Relaxed structures from a DFT study of an O vacancy near the interface of amorphous Al2O3 on β-Ga2O3(-201)

They can include metastable forms and reference structures, such as a clean host or a free molecule. Learned potentials proposed many of the starting structures, and made any amorphous part.

A periodic cell (Al48Ga60O161, charge +1, net moment 1 μB), relaxed in r2SCAN:
269
Lattice="10.5862 0 0 0.3246 10.5813 0 0 0 25.3893" pbc="T T T"
Al 0.465 9.933 0.035
Ga 5.968 8.685 0.127
Ga 3.68 6.66 0.221
Ga 7.832 0.148 0.429
Ga 9.88 2.257 0.357
Ga 1.694 4.237 0.443
O 3.383 4.856 0.817
O 5.449 6.945 0.785
O 7.607 9.077 1.033
O 0.991 2.672 1.082
O 0.405 5.518 1.074
O 4.764 9.955 1.101
O 9.593 0.473 1.183
O 3.885 1.915 1.234
O 6.208 4.018 1.151
O 8.39 6.138 1.167
O 6.649 1.436 1.257
O 2.61 7.695 1.282
O 10.49 8.494 1.313
O 1.85 10.43 1.315
O 8.821 3.39 1.417
Ga 6.46 5.886 2.021
Ga 4.343 3.763 2.087
Ga 2.08 1.603 2.232
Ga 1.042 7.186 2.248
Ga 8.692 8.026 2.189
Ga 3.215 9.276 2.167
Ga 5.07 0.794 2.417
Ga 7.273 2.9 2.477
Ga 9.384 4.948 2.486
Ga 10.845 10.113 2.635
O 4.942 5.31 3.127
O 2.767 3.211 3.164
O 7.123 7.362 3.158
O 3.319 0.387 3.297
O 5.508 2.527 3.332
O 9.898 6.716 3.263
O 7.666 4.639 3.359
O 2.076 6.032 3.431
O 4.289 8.19 3.419
O 1.492 8.833 3.41
O 0.631 1.078 3.491
O 9.26 9.448 3.46
O 6.456 10.258 3.51
O 8.325 1.767 3.601
O 10.525 3.931 3.576
Ga 3.788 6.496 3.957
Ga 5.989 8.537 4.015
Ga 1.665 4.358 4.072
Ga 7.795 0.103 4.158
Ga 10.01 2.265 4.151
Ga 9.757 6.885 5.133
Ga 3.197 0.525 5.153
Ga 5.381 2.651 5.191
Ga 7.561 4.771 5.207
Ga 1.386 8.956 5.249
O 4.896 0.964 5.722
O 9.265 5.211 5.734
O 0.851 7.283 5.749
O 7.075 3.086 5.759
O 3.069 9.439 5.758
O 4.227 3.845 5.942
O 1.497 4.491 5.939
O 6.411 5.965 5.948
O 3.669 6.609 5.868
O 5.865 8.713 5.901
O 7.689 0.262 6.001
O 2.067 1.718 5.968
O 9.872 2.392 6.002
O 8.611 8.057 5.954
O 10.797 10.168 5.987
Ga 4.855 5.385 6.941
Ga 4.103 8.354 6.939
Ga 0.507 1.138 6.983
Ga 8.109 2.03 7.015
Ga 2.685 3.256 6.972
Ga 10.292 4.146 6.985
Ga 1.904 6.235 6.956
Ga 7.055 7.491 6.957
Ga 9.236 9.591 6.985
Ga 6.258 10.486 6.971
O 9.319 0.779 8.01
O 6.552 1.443 8.018
O 0.922 2.903 7.994
O 8.737 3.571 8.026
O 3.11 5.027 7.989
O 0.354 5.659 8.013
O 5.281 7.127 7.977
O 2.532 7.782 7.963
O 7.462 9.231 7.992
O 4.723 9.891 7.987
O 1.54 0.074 8.228
O 3.723 2.201 8.218
O 5.89 4.328 8.221
O 8.08 6.43 8.226
O 10.266 8.531 8.231
Ga 3.244 0.51 8.752
Ga 5.409 2.65 8.788
Ga 7.578 4.763 8.802
Ga 9.779 6.85 8.786
Ga 1.384 8.965 8.765
Ga 0.792 3.05 9.843
Ga 5.171 7.256 9.837
Ga 7.349 9.365 9.845
Ga 9.198 0.913 9.86
Ga 2.982 5.16 9.852
O 0.302 1.371 10.425
O 2.487 3.482 10.417
O 4.669 5.596 10.449
O 6.856 7.693 10.438
O 9.03 9.818 10.436
O 3.131 0.646 10.619
O 10.22 4.237 10.639
O 4.006 8.445 10.613
O 1.248 9.103 10.632
O 6.199 10.572 10.627
O 8.044 2.11 10.653
O 5.303 2.778 10.661
O 7.468 4.89 10.68
O 1.825 6.351 10.655
O 9.66 6.99 10.66
Ga 1.352 0.282 11.615
Ga 3.545 2.415 11.645
Ga 2.452 7.884 11.646
Ga 4.639 9.988 11.61
Ga 6.487 1.529 11.65
Ga 8.67 3.657 11.656
Ga 5.7 4.531 11.712
Ga 0.26 5.776 11.666
Ga 7.888 6.627 11.698
Ga 10.083 8.744 11.659
O 2.008 1.801 12.638
O 4.745 1.18 12.719
O 4.129 3.96 12.675
O 6.325 6.068 12.719
O 8.535 8.16 12.681
O 2.866 9.62 12.656
O 10.701 10.296 12.652
O 6.936 3.292 12.764
O 9.111 5.405 12.774
O 0.67 7.553 12.779
O 5.667 8.925 12.842
O 7.514 0.462 12.882
O 9.713 2.6 12.864
O 1.294 4.708 12.855
O 3.447 6.868 12.95
Ga 0.847 3.011 13.33
Ga 9.22 0.918 13.375
Ga 2.969 5.167 13.444
Ga 5.15 7.276 13.446
Ga 7.363 9.347 13.375
Al 2.755 9.755 14.418
Al 4.654 1.208 14.51
Al 6.898 3.354 14.555
Al 9.143 5.484 14.578
Al 0.525 7.683 14.583
O 4.416 10.153 14.934
O 1.271 0.281 15.144
O 6.295 1.74 15.054
O 8.562 3.859 15.127
O 10.756 6.011 15.111
O 9.047 1.077 15.233
O 0.809 2.947 15.174
O 5.676 4.506 15.224
O 2.116 8.273 15.158
O 7.26 9.432 15.244
O 2.892 5.085 15.26
O 7.988 6.637 15.309
O 5.309 7.356 15.308
O 3.543 2.323 15.358
O 9.935 8.793 15.424
Al 6.393 6.05 15.912
Al 1.896 1.728 15.989
Al 7.174 0.507 16.07
Al 9.815 2.814 16.114
Al 4.049 3.918 16.1
Al 5.493 9.011 16.167
Al 10.45 10.415 16.203
Al 1.379 5.216 16.433
Al 8.427 8.163 16.352
O 5.586 0.084 17.024
Al 2.282 8.357 16.962
O 0.09 1.453 17.127
O 10.516 4.216 17.157
O 1.478 6.822 17.343
O 6.75 8.093 17.333
O 3.906 9.042 17.256
O 8.669 10.429 17.28
O 2.631 4.199 17.418
O 6.871 5.316 17.438
O 0.994 9.527 17.45
O 2.592 1.053 17.543
O 5.057 3.551 17.679
O 9.298 7.192 17.686
Al 4.058 0.126 17.912
Al 6.89 3.522 18.111
Al 1.053 0.488 18.299
Al 8.21 5.959 18.376
Al 3.765 4.139 18.732
Al 0.317 7.421 18.71
Al 7.78 0.509 18.896
Al 10.229 4.101 18.892
O 8.464 4.244 18.925
O 6.652 1.931 19.052
Al 6.617 8.262 19.118
O 4.386 0.449 19.644
O 10.68 5.744 19.55
O 2.08 7.914 19.616
O 4.147 5.58 19.655
O 7.488 6.808 19.736
O 4.91 8.351 19.699
O 7.529 9.618 19.738
O 0.467 2.87 19.84
O 9.137 0.69 19.928
O 10.281 8.588 19.925
O 1.16 0.18 19.958
O 3.472 2.935 19.988
Al 3.588 7.194 20.12
Al 5.215 2.076 20.236
Al 1.932 3.065 20.825
Al 4.42 9.725 20.797
Al 10.53 1.271 20.931
O 5.822 3.727 20.9
Al 1.223 9.107 20.856
Al 9.058 9.59 20.912
Al 5.025 5.304 21.32
Al 0.319 5.814 21.307
Al 7.985 6.496 21.418
O 1.659 4.656 21.664
O 9.235 5.23 21.831
O 4.085 6.864 21.796
O 2.918 9.428 21.759
O 5.426 1.477 21.928
O 8.646 8.029 21.948
O 10.606 10.229 21.934
O 1.564 1.821 21.959
O 0.901 7.32 21.995
O 6.399 6.233 22.075
O 5.551 9.317 22.077
O 9.5 2.207 22.244
O 8.148 10.552 22.326
Al 6.162 0.071 22.747
Al 5.613 3.126 22.739
O 4.285 4.383 22.719
Al 5.479 7.643 22.832
Al 8.893 3.732 22.904
Al 9.259 0.648 23.236
Al 2.653 4.754 23.165
O 7.189 3.696 23.47
Al 3.1 9.408 23.558
Al 1.736 1.718 23.687
Al 0.981 7.365 23.734
Al 8.625 8.281 23.703
O 6.913 7.955 23.996
O 3.054 0.53 24.096
O 2.065 3.406 24.149
O 2.202 6.13 24.206
O 9.869 7.033 24.245
O 4.266 8.159 24.185
O 1.523 8.949 24.259
O 0.236 1.025 24.364
O 5.269 2.408 24.383
O 9.751 4.145 24.412
O 9.412 9.725 24.412
O 6.194 10.495 24.497
O 8.259 1.673 24.679
Al 4.487 0.968 25.145
Al 6.811 2.877 25.139
Al 9.586 5.652 25.307

A periodic cell (Al48Ga60O161, charge +2), relaxed in r2SCAN:
269
Lattice="10.5862 0 0 0.3246 10.5813 0 0 0 25.3893" pbc="T T T"
Al 0.473 9.928 0.033
Ga 5.973 8.68 0.109
Ga 3.69 6.66 0.225
Ga 7.847 0.144 0.438
Ga 9.893 2.252 0.366
Ga 1.721 4.242 0.411
O 3.408 4.853 0.8
O 5.46 6.944 0.77
O 1.018 2.672 1.042
O 0.434 5.521 1.048
O 7.614 9.066 1.009
O 4.773 9.959 1.087
O 9.604 0.472 1.18
O 6.21 4.022 1.182
O 8.406 6.133 1.164
O 6.668 1.437 1.273
O 3.882 1.902 1.261
O 2.615 7.699 1.27
O 10.497 8.494 1.306
O 1.86 10.429 1.309
O 8.799 3.382 1.396
Ga 6.457 5.889 2.028
Ga 4.344 3.767 2.104
Ga 2.087 1.607 2.234
Ga 1.05 7.182 2.241
Ga 8.699 8.022 2.186
Ga 3.216 9.274 2.176
Ga 5.073 0.796 2.447
Ga 7.279 2.899 2.522
Ga 9.381 4.947 2.484
Ga 10.855 10.11 2.635
O 4.944 5.315 3.13
O 7.129 7.36 3.148
O 2.768 3.216 3.163
O 3.327 0.375 3.305
O 9.908 6.711 3.257
O 5.514 2.523 3.351
O 7.678 4.635 3.372
O 2.085 6.032 3.424
O 4.3 8.185 3.412
O 1.503 8.831 3.407
O 9.267 9.444 3.45
O 0.64 1.081 3.48
O 6.472 10.249 3.506
O 8.343 1.759 3.609
O 10.532 3.921 3.554
Ga 3.792 6.498 3.967
Ga 5.997 8.531 4.02
Ga 1.664 4.363 4.072
Ga 7.807 0.094 4.167
Ga 10.025 2.263 4.162
Ga 9.771 6.877 5.133
Ga 3.209 0.514 5.164
Ga 5.393 2.643 5.213
Ga 7.577 4.763 5.224
Ga 1.399 8.948 5.251
O 4.911 0.951 5.727
O 9.283 5.202 5.734
O 0.864 7.275 5.747
O 7.092 3.075 5.765
O 3.082 9.426 5.76
O 4.238 3.84 5.948
O 1.506 4.485 5.938
O 3.68 6.603 5.872
O 5.878 8.704 5.904
O 7.702 0.253 6.007
O 2.079 1.71 5.97
O 9.887 2.386 6.008
O 6.423 5.957 5.953
O 8.624 8.048 5.953
O 10.809 10.161 5.986
Ga 4.867 5.378 6.948
Ga 4.116 8.345 6.946
Ga 0.521 1.129 6.987
Ga 8.123 2.021 7.025
Ga 2.695 3.25 6.974
Ga 10.305 4.14 6.992
Ga 1.915 6.229 6.96
Ga 7.069 7.482 6.959
Ga 9.25 9.58 6.987
Ga 6.272 10.476 6.98
O 9.334 0.77 8.015
O 6.566 1.434 8.027
O 0.937 2.897 7.997
O 8.751 3.563 8.034
O 3.122 5.019 7.992
O 0.367 5.652 8.017
O 5.295 7.117 7.982
O 2.545 7.773 7.966
O 7.476 9.22 7.997
O 4.738 9.882 7.993
O 1.553 0.068 8.233
O 3.736 2.194 8.222
O 5.902 4.32 8.228
O 8.092 6.421 8.233
O 10.276 8.523 8.239
Ga 3.259 0.502 8.753
Ga 5.42 2.642 8.794
Ga 7.589 4.755 8.807
Ga 9.791 6.84 8.791
Ga 1.397 8.956 8.763
Ga 0.81 3.044 9.844
Ga 5.191 7.241 9.841
Ga 7.366 9.351 9.848
Ga 9.217 0.902 9.863
Ga 2.998 5.151 9.854
O 0.319 1.367 10.434
O 2.503 3.474 10.428
O 4.683 5.584 10.459
O 6.872 7.682 10.452
O 9.043 9.811 10.451
O 3.157 0.634 10.623
O 10.242 4.236 10.643
O 4.029 8.433 10.619
O 1.266 9.093 10.632
O 6.226 10.556 10.65
O 8.07 2.094 10.675
O 5.321 2.765 10.672
O 7.48 4.875 10.689
O 1.843 6.347 10.654
O 9.667 6.976 10.67
Ga 1.375 0.267 11.605
Ga 3.569 2.405 11.647
Ga 2.474 7.873 11.642
Ga 4.659 9.972 11.613
Ga 6.508 1.518 11.661
Ga 8.691 3.655 11.654
Ga 5.712 4.518 11.72
Ga 0.282 5.772 11.667
Ga 7.902 6.613 11.709
Ga 10.1 8.733 11.658
O 2.038 1.78 12.639
O 4.771 1.169 12.738
O 4.145 3.949 12.693
O 6.34 6.051 12.732
O 8.555 8.143 12.703
O 2.882 9.607 12.655
O 10.725 10.284 12.653
O 6.944 3.267 12.782
O 9.107 5.375 12.796
O 0.675 7.538 12.774
O 7.532 0.468 12.922
O 9.744 2.623 12.869
O 1.32 4.72 12.861
O 5.684 8.915 12.861
O 3.462 6.868 12.961
Ga 9.255 0.929 13.349
Ga 0.891 3.012 13.298
Ga 7.383 9.343 13.368
Ga 2.994 5.167 13.461
Ga 5.168 7.262 13.451
Al 2.754 9.739 14.413
Al 4.655 1.184 14.518
Al 6.891 3.318 14.562
Al 9.124 5.428 14.595
Al 0.499 7.67 14.569
O 4.418 10.123 14.942
O 6.303 1.714 15.129
O 10.729 5.998 15.109
O 1.303 0.289 15.156
O 9.202 1.141 15.19
O 0.896 2.986 15.152
O 8.537 3.8 15.203
O 2.082 8.27 15.153
O 5.684 4.463 15.251
O 2.913 5.099 15.284
O 7.957 6.561 15.342
O 5.293 7.312 15.325
O 7.257 9.386 15.252
O 3.566 2.303 15.373
O 9.909 8.8 15.419
Al 1.93 1.741 16.013
Al 9.913 2.784 16.019
Al 6.352 5.997 15.957
Al 7.023 0.404 16.121
Al 4.039 3.903 16.109
Al 10.505 10.446 16.133
Al 5.433 8.947 16.181
Al 8.406 8.097 16.298
Al 1.347 5.193 16.417
O 5.514 0.019 17.047
Al 2.233 8.338 16.956
O 0.126 1.487 17.117
O 10.453 4.201 17.13
O 8.289 0.1 17.284
O 1.443 6.802 17.343
O 6.753 8.108 17.334
O 3.86 8.994 17.265
O 2.521 4.114 17.396
O 0.957 9.535 17.433
O 2.586 1.028 17.564
O 6.758 5.38 17.558
O 4.965 3.605 17.696
O 9.285 7.202 17.662
Al 4.006 0.067 17.939
Al 1.027 0.488 18.295
Al 8.204 5.986 18.368
Al 6.606 3.8 18.624
Al 3.643 4.151 18.722
Al 0.287 7.436 18.705
Al 7.745 0.568 18.924
Al 10.192 4.103 18.871
O 8.426 4.258 18.915
O 6.609 1.958 18.978
Al 6.612 8.286 19.113
O 10.639 5.753 19.537
O 3.969 5.632 19.596
O 2.027 7.97 19.585
O 4.362 0.458 19.661
O 7.503 6.846 19.736
O 4.889 8.365 19.691
O 7.502 9.655 19.734
O 0.426 2.889 19.845
O 9.106 0.724 19.947
O 10.238 8.606 19.915
O 1.128 0.198 19.956
O 3.429 2.939 19.997
Al 3.517 7.242 20.103
Al 5.147 2.1 20.159
O 5.835 3.945 20.292
Al 1.889 3.066 20.827
Al 1.181 9.13 20.849
Al 4.393 9.723 20.795
Al 10.503 1.286 20.938
Al 9.031 9.613 20.912
Al 5.026 5.351 21.165
Al 0.299 5.812 21.295
Al 7.987 6.52 21.417
O 1.652 4.665 21.646
O 2.896 9.421 21.747
O 9.216 5.236 21.832
O 4.083 6.868 21.759
O 5.5 1.653 21.887
O 10.587 10.237 21.932
O 1.539 1.822 21.961
O 6.382 6.226 22.026
O 0.893 7.319 21.974
O 8.635 8.052 21.952
O 5.536 9.377 22.071
O 7.81 0.004 22.317
O 9.483 2.221 22.251
O 4.331 4.317 22.515
Al 6.155 0.137 22.727
Al 5.479 7.659 22.808
Al 5.566 3.113 22.939
Al 8.882 3.74 22.915
Al 2.705 4.766 23.099
Al 9.252 0.658 23.242
O 7.161 3.7 23.477
Al 3.098 9.413 23.55
Al 1.74 1.729 23.688
Al 0.997 7.358 23.714
Al 8.628 8.284 23.71
O 6.909 7.951 23.972
O 3.063 0.537 24.084
O 2.141 3.42 24.109
O 2.254 6.131 24.157
O 9.883 7.036 24.233
O 4.274 8.169 24.16
O 1.525 8.946 24.247
O 0.239 1.031 24.359
O 9.751 4.153 24.406
O 9.411 9.733 24.407
O 5.257 2.411 24.495
O 6.189 10.52 24.471
O 8.26 1.675 24.681
Al 4.472 0.922 25.195
Al 6.848 2.854 25.232
Al 9.604 5.66 25.304

A periodic cell (Al48Ga60O161, charge +2), relaxed in HSE06:
269
Lattice="10.5862 0 0 0.3246 10.5813 0 0 0 25.3893" pbc="T T T"
Al 0.461 9.934 0.031
Ga 5.96 8.691 0.101
Ga 3.672 6.666 0.225
Ga 7.84 0.152 0.443
Ga 9.877 2.257 0.37
Ga 1.703 4.247 0.407
O 3.388 4.858 0.793
O 5.444 6.952 0.755
O 1.005 2.675 1.033
O 0.421 5.527 1.042
O 7.602 9.075 0.999
O 4.758 9.966 1.086
O 9.594 0.476 1.176
O 6.199 4.023 1.18
O 8.397 6.138 1.167
O 6.655 1.442 1.271
O 3.87 1.904 1.262
O 2.604 7.702 1.277
O 10.483 8.5 1.311
O 1.844 10.431 1.313
O 8.792 3.387 1.405
Ga 6.438 5.901 2.017
Ga 4.327 3.774 2.097
Ga 2.07 1.613 2.233
Ga 1.035 7.191 2.243
Ga 8.684 8.032 2.183
Ga 3.203 9.281 2.172
Ga 5.057 0.805 2.444
Ga 7.264 2.909 2.518
Ga 9.362 4.954 2.485
Ga 10.842 10.113 2.632
O 2.748 3.228 3.15
O 4.925 5.328 3.112
O 7.108 7.373 3.133
O 3.312 0.383 3.305
O 5.501 2.529 3.35
O 9.893 6.717 3.259
O 7.663 4.64 3.374
O 2.071 6.039 3.426
O 4.286 8.191 3.412
O 1.484 8.838 3.41
O 9.246 9.46 3.438
O 0.618 1.092 3.469
O 6.456 10.257 3.505
O 8.325 1.767 3.611
O 10.516 3.929 3.556
Ga 3.777 6.505 3.963
Ga 5.982 8.54 4.015
Ga 1.648 4.37 4.067
Ga 7.79 0.104 4.165
Ga 10.008 2.271 4.16
Ga 9.767 6.872 5.136
Ga 3.204 0.51 5.165
Ga 5.388 2.639 5.213
Ga 7.571 4.759 5.226
Ga 1.391 8.945 5.253
O 4.904 0.949 5.723
O 9.276 5.199 5.732
O 0.859 7.272 5.744
O 7.084 3.073 5.764
O 3.075 9.423 5.755
O 1.503 4.481 5.935
O 3.678 6.599 5.87
O 5.874 8.698 5.9
O 7.695 0.248 6.007
O 2.077 1.701 5.981
O 9.882 2.383 6.007
O 4.238 3.831 5.961
O 6.423 5.948 5.968
O 8.624 8.041 5.964
O 10.807 10.154 5.999
Ga 4.86 5.376 6.95
Ga 4.109 8.343 6.945
Ga 0.514 1.127 6.988
Ga 8.114 2.02 7.027
Ga 2.688 3.247 6.974
Ga 10.297 4.138 6.993
Ga 1.907 6.226 6.96
Ga 7.062 7.481 6.96
Ga 9.243 9.578 6.988
Ga 6.265 10.475 6.98
O 9.323 0.772 8.017
O 6.553 1.438 8.019
O 0.928 2.899 7.998
O 8.738 3.567 8.026
O 3.112 5.021 7.994
O 0.354 5.656 8.008
O 5.285 7.119 7.984
O 2.532 7.777 7.956
O 7.466 9.221 8
O 4.725 9.886 7.981
O 1.546 0.065 8.238
O 3.727 2.192 8.228
O 5.894 4.318 8.236
O 8.084 6.42 8.239
O 10.269 8.522 8.244
Ga 3.25 0.501 8.754
Ga 5.411 2.641 8.795
Ga 7.58 4.755 8.809
Ga 9.782 6.84 8.792
Ga 1.388 8.955 8.763
Ga 0.811 3.037 9.846
Ga 5.193 7.232 9.844
Ga 9.216 0.895 9.866
Ga 2.999 5.143 9.858
Ga 7.367 9.343 9.853
O 0.318 1.36 10.429
O 2.502 3.468 10.426
O 9.043 9.804 10.449
O 4.683 5.577 10.457
O 6.872 7.676 10.451
O 3.159 0.622 10.625
O 4.037 8.419 10.633
O 1.269 9.081 10.633
O 8.074 2.082 10.689
O 5.32 2.754 10.675
O 10.247 4.226 10.654
O 7.481 4.865 10.692
O 1.849 6.335 10.668
O 9.669 6.968 10.673
O 6.231 10.544 10.665
Ga 1.374 0.26 11.605
Ga 3.568 2.399 11.649
Ga 2.477 7.865 11.645
Ga 4.66 9.964 11.617
Ga 6.507 1.511 11.668
Ga 8.692 3.649 11.656
Ga 5.71 4.512 11.724
Ga 0.282 5.765 11.671
Ga 7.901 6.608 11.714
Ga 10.098 8.727 11.661
O 2.031 1.779 12.628
O 10.72 10.284 12.641
O 4.764 1.165 12.745
O 4.138 3.949 12.686
O 6.334 6.049 12.725
O 8.546 8.145 12.696
O 2.879 9.6 12.658
O 6.938 3.261 12.789
O 9.102 5.372 12.801
O 0.667 7.534 12.781
O 7.532 0.464 12.932
O 9.744 2.62 12.87
O 1.318 4.713 12.868
O 5.684 8.911 12.87
O 3.462 6.861 12.971
Ga 9.255 0.928 13.344
Ga 0.889 3.006 13.301
Ga 7.381 9.342 13.377
Ga 2.99 5.161 13.466
Ga 5.169 7.258 13.453
Al 2.757 9.723 14.414
Al 4.648 1.176 14.524
Al 6.887 3.306 14.568
Al 9.121 5.414 14.599
Al 0.491 7.659 14.573
O 4.416 10.112 14.944
O 6.296 1.702 15.136
O 10.723 5.99 15.114
O 1.312 0.275 15.154
O 9.236 1.135 15.18
O 0.901 2.973 15.152
O 8.535 3.787 15.203
O 2.071 8.263 15.156
O 5.684 4.45 15.262
O 2.907 5.084 15.286
O 5.299 7.302 15.326
O 7.256 9.38 15.263
O 3.564 2.292 15.388
O 7.956 6.546 15.35
O 9.905 8.793 15.424
Al 1.925 1.726 16.019
Al 9.918 2.768 16.012
Al 6.35 5.986 15.96
Al 6.99 0.393 16.141
Al 4.027 3.896 16.124
Al 10.533 10.441 16.107
Al 5.425 8.933 16.188
Al 8.4 8.086 16.299
Al 1.344 5.185 16.424
Al 2.219 8.331 16.958
O 5.491 0.001 17.055
O 0.138 1.477 17.107
O 10.452 4.184 17.13
O 8.26 0.157 17.294
O 1.428 6.799 17.347
O 6.752 8.107 17.339
O 3.847 8.978 17.262
O 2.526 4.127 17.406
O 0.95 9.531 17.428
O 2.578 1.01 17.567
O 6.742 5.385 17.566
O 4.957 3.613 17.708
O 9.273 7.201 17.668
Al 3.99 0.047 17.947
Al 1.018 0.478 18.293
Al 8.184 5.996 18.374
Al 6.59 3.809 18.637
Al 3.642 4.163 18.736
Al 0.275 7.434 18.71
Al 7.726 0.585 18.936
Al 10.175 4.109 18.869
O 8.411 4.27 18.912
O 6.588 1.97 18.996
Al 6.604 8.295 19.115
O 10.621 5.755 19.54
O 3.956 5.644 19.608
O 2.017 7.975 19.585
O 4.343 0.463 19.664
O 7.487 6.854 19.742
O 4.877 8.379 19.687
O 7.492 9.662 19.734
O 0.402 2.897 19.848
O 10.23 8.611 19.914
O 1.104 0.204 19.954
O 9.084 0.727 19.961
O 3.409 2.948 20.003
Al 3.507 7.254 20.109
Al 5.126 2.109 20.163
O 5.812 3.955 20.297
Al 1.865 3.072 20.826
Al 1.166 9.136 20.843
Al 4.38 9.729 20.797
Al 10.483 1.291 20.941
Al 9.021 9.621 20.911
Al 5.01 5.363 21.173
Al 0.279 5.814 21.298
Al 7.972 6.526 21.421
O 1.633 4.669 21.646
O 2.883 9.425 21.742
O 9.196 5.24 21.835
O 4.078 6.884 21.759
O 5.486 1.661 21.888
O 8.626 8.056 21.948
O 10.572 10.241 21.931
O 1.516 1.829 21.959
O 6.368 6.235 22.03
O 0.878 7.316 21.974
O 5.521 9.389 22.07
O 7.796 0.001 22.327
O 9.464 2.224 22.258
O 4.314 4.327 22.521
Al 6.14 0.144 22.729
Al 5.467 7.674 22.806
Al 5.546 3.118 22.939
Al 8.861 3.742 22.922
Al 2.684 4.771 23.097
Al 9.24 0.661 23.244
O 7.141 3.695 23.479
Al 3.084 9.419 23.545
Al 1.718 1.735 23.685
Al 0.982 7.364 23.711
Al 8.616 8.3 23.702
O 6.897 7.968 23.963
O 3.041 0.543 24.081
O 2.117 3.427 24.103
O 2.242 6.139 24.152
O 9.867 7.046 24.232
O 4.261 8.179 24.155
O 1.514 8.949 24.246
O 0.223 1.036 24.359
O 9.723 4.165 24.409
O 9.402 9.74 24.408
O 5.237 2.414 24.493
O 6.163 10.527 24.467
O 8.246 1.68 24.687
Al 4.452 0.925 25.192
Al 6.827 2.849 25.231
Al 9.591 5.671 25.305
